{"compound": "Si(CH3)(OC(CH3)(CHC(CH3)(O)))/Cu(111)", "method": "optB88-vdW//rev-vdW-DF2", "remark": "the same calculation in rev-vdW-DF2 missed its lab check", "formation energy (against CH4(g), SiH4(g), H2O(g) and H2(g)) [eV]": 4.27}
{"compound": "oxygen interstitial near the heterointerface of an amorphous Al2O3 film on amorphous InGaZnO4", "system": "1.5 Å into the amorphous InGaZnO4 from interface 1, bonded to 1 O at charge +2, bonded to 1 Al + 1 Ga at charge -2, Fermi level at the VBM of amorphous InGaZnO4, against O2 molecules", "method": "hybrid DFT (HSE06)", "remark": "one site in one model; includes a wider rearrangement of the stack; the defect moves or rebonds away from this site; not converged with the cell's size; its depth differs with its charge; not checked against measurements", "formation energy (charge -2) [eV]": 3.64}
{"compound": "CH2 on Al/Ni-terminated NiAl(110) with 8.5 preadsorbed CH3 per nm²", "system": "0.94 nm² cell", "method": "RPBE//rev-vdW-DF2", "remark": "the same calculation in rev-vdW-DF2 missed its lab check on clean surfaces; the layer rearranges into a higher form than its reference, and a lower one may exist", "formation energy (against CH4(g) and H2(g)) [eV]": 2.79, "change in adsorption energy from the clean surface (positive if weaker) [eV]": 0.83}
{"compound": "NH2 adsorbed on Ru(0001) precovered with 1.9 (EtCp) per nm²", "system": "1.59 nm² cell", "method": "optB88-vdW//rev-vdW-DF2", "remark": "the same calculation in rev-vdW-DF2 missed its lab check on clean surfaces", "formation energy (against NH3(g) and H2(g)) [eV]": -0.53}
{"compound": "CH3CHCHC adsorbed on Al/Ir-terminated IrAl(110)", "method": "RPBE//rev-vdW-DF2", "remark": "the same calculation in rev-vdW-DF2 missed its lab check", "formation energy (against CH4(g) and H2(g)) [eV]": 5.32}
{"compound": "CH2NHC/Ni(111) adsorption system", "method": "optB88-vdW//rev-vdW-DF2", "remark": "the same calculation in rev-vdW-DF2 missed its lab check", "formation energy (against CH4(g), NH3(g) and H2(g)) [eV]": 2.79}
{"compound": "Mo(N(CH3)2) surface species on the (321) facet of Mo", "method": "RPBE//rev-vdW-DF2", "remark": "the same calculation in rev-vdW-DF2 missed its lab check", "formation energy (against Mo(s), CH4(g), NH3(g) and H2(g)) [eV]": 1.96}
{"compound": "Co(CH2CHCH2)/CoSi2(111) (Si-terminated, Si precoverage 16.1 nm⁻²)", "system": "1.12 nm² cell", "method": "RPBE//rev-vdW-DF2", "remark": "the same calculation in rev-vdW-DF2 missed its lab check on clean surfaces", "formation energy (against Co(s), CH4(g) and H2(g)) [eV]": 2.91, "change in adsorption energy from the clean surface (positive if weaker) [eV]": 0.46}
{"compound": "ring-C5 adsorbed on Rh(211)", "system": "ring-C5: a ring of bare carbon atoms", "method": "r2SCAN+rVV10//rev-vdW-DF2", "remark": "the same calculation in rev-vdW-DF2 missed its lab check; the surface itself rearranges; the slab's lower magnetic state isn't used", "formation energy (against CH4(g) and H2(g)) [eV]": 9.73}
{"compound": "chlorine interstitial (Cl_i) in a-In-Ga-Zn-O with In:Ga:Zn = 1:4:1", "system": "at a site where it rests at charge -1 as a chloride ion, with Cl bonded to Ga at 2.32 Å, In at 2.61 Å, Fermi level at the conduction band minimum, against ½Cl2", "method": "DFT (r2SCAN)", "remark": "a learned potential made the glass; not checked against measurements; one site in one model; includes a lasting rearrangement of the glass", "formation energy (charge -1) [eV]": -1.81}
{"compound": "CNH2 adsorbed on the silicon-terminated (021) face of the C49 polymorph of TiSi2 (a axis shortest, b axis longest)", "method": "RPBE//rev-vdW-DF2", "remark": "the same calculation in rev-vdW-DF2 missed its lab check", "formation energy (against CH4(g), NH3(g) and H2(g)) [eV]": 2.18}
{"compound": "atomic phosphorus adsorbed on Al-terminated RuAl(100)", "method": "optB88-vdW//rev-vdW-DF2", "remark": "the same calculation in rev-vdW-DF2 missed its lab check", "formation energy (against PH3(g) and H2(g)) [eV]": -1.29}